DFT results

Compound, Space group, Case, Method, Remark, Result
SnSSe, C2/m, "2D form, 2 layers", PBE+D3(BJ), -, ionization energy 6.1 eV
BiSbSe3, R3m, "2D form, 1 layer", PBE+D3(BJ), -, calculated band gap 0.7 eV
TiPI, P3m1, "S substituting for P, 1 in 9", PBE+D3(BJ), -, lattice constant a 3.651 Å; lattice constant c 5.973 Å; mean distance from the doped site to its 3 nearest neighbours 2.424 Å; change in volume per atom 0.369 %
(001)-oriented MnP-type nickel monosilicide surface, -, 11.2 Å film, DFT (r2SCAN), -, surface energy 2.0 J/m²
zinc chloride, R-3m, "2D form, 4 layers", HSE06@PBE, -, calculated band gap 5.8 eV
(110)-oriented hafnium silicate surface, F-43m, 5.9 Å film, DFT-PBE, -, surface energy 0.5 J/m²
InB3N2P2, Cm, -, DFT (r2SCAN), -, density of states within about 0.4 eV of the Fermi level 0.155 states/eV per atom
orthorhombic rhodium germanide, -, "point defect V_Ge[0], 32-atom cell", DFT (r2SCAN), -, mean outward shift of the defect site's first shell of neighbours 0.011 Å; largest shift of a host atom 0.100 Å
(11-20)-oriented GaBSb2 surface, R3m, 8.0 Å film, DFT-PBEsol, -, mean distance to the nearest neighbour 2.346 Å; distance between the film's outermost nuclei 7.180 Å; shortest distance between two atoms 2.236 Å
TaNbO5, Pmc2_1, "point defect V_Ta[0], 28-atom cell", DFT-PBEsol, -, net spin moment of the cell 5 μB
Ti2BC, P21/m, "(100) surface, 13.1 Å film", DFT-PBEsol, -, work function 3.2 eV
ordered Sn0.5Ge0.5S0.5Se0.5, Pm, -, DFT (LDA), -, hole mass (harmonic mean over directions) 0.614 m_e
(010)-oriented Ca4CTeI2 surface, C2/m, 8.3 Å film, DFT-PBE, -, calculated band gap 0.9 eV
ordered Zr0.5Ti0.5N, C2/m, "point defect V_Ti[0] (site 1 of 2), 24-atom cell, from the pure elements", MACE-MPA-0 (machine-learned potential), -, formation energy 2.5 eV
TaTi3Si4, Pmmm, "neutral Ti-on-Ta antisite, 32-atom cell", DFT-PBEsol, -, mean outward shift of the defect site's first shell of neighbours -0.022 Å; largest shift of a host atom 0.044 Å
InGaS3, R3c, -, PET-OMAD-S (machine-learned potential), -, shear modulus (Hill average) 26.06 GPa; Young's modulus (Hill average) 70.45 GPa; elastic constant C11 137.5 GPa; elastic constant C12 69.10 GPa; elastic constant C13 46.35 GPa; elastic constant C33 120.0 GPa
ordered HfGe0.5Si0.5O4, I-4, "point defect Ta_Hf (site 1 of 2), 1 in 4", AM05, doubtful: it includes the strain energy of another functional's geometry, substitution energy 3.9 eV
(010)-oriented orthorhombic distrontium silicide surface, -, 7.7 Å film, PBE+D3(BJ), -, surface energy 0.9 J/m²
(001)-oriented rhodium dioxide surface, P4_2/mnm, 7.7 Å film, DFT-PBEsol, -, surface energy 2.3 J/m²
Cd2Hg3Se2Te3, Imm2, "(100) surface, 9.0 Å film", DFT-PBEsol, -, mean distance to the nearest neighbour 2.676 Å; distance between the film's outermost nuclei 7.814 Å; shortest distance between two atoms 2.583 Å
SrAgAs, P6_3/mmc, "point defect Cd_Ag, 12.5% Cd", DFT (LDA), -, calculated gap between filled and empty levels 0.000 eV
ordered Mg0.5Zn0.5O, P3m1, "point defect V_Zn[0] (site 1 of 2), 32-atom cell", DFT-PBE, -, mean outward shift of the defect site's first shell of neighbours 0.200 Å; largest shift of a host atom 0.325 Å
(110)-oriented LaIr2As2 surface, P4/nmm, 4.3 Å film, DFT-PBE, -, mean distance to the nearest neighbour 2.497 Å; distance between the film's outermost nuclei 2.555 Å; shortest distance between two atoms 2.424 Å
Pd2Au3Ag, C2/m, -, PET-OMAD-S (machine-learned potential), -, formation energy -0.1 eV per atom